DFT results

Crystal; Symmetry; System; Theory; E_f [eV]
Ti2WAl; P4/mmm, no. 123; neutral antisite Al on the W sublattice, 32-atom cell, chemical potentials of the pure elements; r2SCAN+SOC; -0.76
ordered Pt3Ge1.5Si0.5; C2/m, no. 12; neutral vacancy on the Pt sublattice (next to 3 Ge, 4 Pt and 2 Si), 30-atom cell, chemical potentials of the pure elements; r²SCAN; 1.01